DFT results

Within HSE06 with spin-orbit coupling, Zr$_{2}$N$_{2}$ICl in C2/m, #12 is found to have a theoretical band gap of 1.94 eV.